First-principles data

1. tetragonal actinium zinc vanadium nitride (AcZn2VN4) [I-42m]: r²SCAN shifted to the HSE06 gap calculated absorption onset relative to the band gap 0.36 eV, direct absorption onset at α = 10 μm⁻¹ 3.10 eV, α_direct at λ = 589 nm 0.00 per μm, ideal solar cell efficiency for a 0.5 μm thick absorber with direct absorption only 6.9 %